First-principles data

| crystal | space group | system | method | remark | CBM depth below vacuum [eV] | lab value |
|---|---|---|---|---|---|---|
| AgMgInSe₃ (010) surface | #8 | terminated by AgMgInSe₃ over AgMgInSe₃, from the bulk band edges | HSE06 | - | 4.62 | - |
| Sc₇CBr₁₂ (134̄1) surface | #146 | terminated by 3 Br (out of CBr₁₂) over Sc, 3 Sc, CBr₉ (out of CBr₁₂) and 3 Sc, from the bulk band edges | r2SCAN+rVV10 | - | 3.65 | - |
| HfS₃ (hafnium trisulfide) | #63 | (130) facet, terminated by S over S and HfS, from the bulk band edges | HSE06 | - | 4.45 | - |
| RbMnF₄·H₂O (101) surface | #15 | terminated by Rb over FH, from the bulk band edges | r2SCAN+U | - | 3.80 | - |
| CaMgB₁₄ (010) surface | #74 | terminated by CaMg over B, from the bulk band edges | r2SCAN | - | 2.44 | - |
| Ca4P2O | I4/mmm | (103) surface, ending in half a plane of Ca over P, from the bulk band edges | HSE06 | - | 0.26 | - |
| SrP₇ (001) surface | #14 | terminated by P over P, P, P, P and P, from the bulk band edges | r2SCAN | - | 4.22 | - |
| KDy(CO₃)₂ (111̄) surface | #15 | terminated by O (out of CO₂) over CO (out of CO₂) and K, from the bulk band edges | r2SCAN | 4f levels left out | 1.84 | - |
| BaInNbO₅ (100) surface | #15 | terminated by O over O and BaInNbO, from the bulk band edges | r2SCAN | - | 3.16 | - |
| high cristobalite (silica) | - | (111) facet, terminated by half a layer of O over Si, from the bulk band edges | r2SCAN | - | 4.42 | SiO2 (phase not stated): electron affinity = 0.9 eV |
| alpha-calcium silicon nitride (001) surface | - | terminated by N over CaSi, N, N, CaSi, N, N and CaSi, from the bulk band edges | HSE06 | - | 0.41 | - |
| SrAg₂GeF₈ (101) surface | #10 | terminated by F over F, from the bulk band edges | r2SCAN | - | 4.23 | - |
| Ga3AlP4 | P-43m | (210) surface, ending in half a plane of GaAl over 2 P, from the bulk band edges | HSE06 | - | 3.43 | - |
| CaFeF₅ (104̄) surface | #14 | terminated by 2 F over CaFeF, from the bulk band edges | r2SCAN+U | - | 4.53 | - |
| MgCdSi₂As₄ (001) surface | #82 | terminated by half a layer of As over CdSi, from the bulk band edges | r2SCAN | - | 3.94 | - |
| Ba₂VN₃ (010) surface | #64 | terminated by Ba over N, from the bulk band edges | r2SCAN | - | 0.25 | - |
| MnSeO₃ (manganese selenite) | #14 | (001) facet, terminated by O over Se, from the bulk band edges | HSE06 | - | 1.80 | - |
| RbCeSe₂ (101̄1) surface | #166 | terminated by half a layer of Rb over Se, from the bulk band edges | r2SCAN+rVV10 | - | 2.09 | - |
| K2MoOCl5 | Pnma | (100) surface, ending in half a plane of Cl over Cl, from the bulk band edges | HSE06 | - | 4.43 | - |
| C₆H₈KN₅O₂ (101̄) surface | #15 | terminated by half a layer of K over 2 H, from the bulk band edges | HSE06 | - | 1.47 | - |
| La₃CoAlS₇ (101̄0) surface | #173 | terminated by S over 2 Co, from the bulk band edges | HSE06 | - | 4.35 | - |
| Cu2O(SO4) | C2/m | (10-1) surface, ending in O over O and Cu, from the bulk band edges | HSE06 | - | 4.98 | - |
| RhTaO₄ (101) surface | #109 | terminated by half a layer of Rh over O, from the bulk band edges | r2SCAN | - | 4.43 | - |
| TlZnPO4 | P21 | (100) surface, ending in Tl over O, from the bulk band edges | r2SCAN | - | 2.30 | - |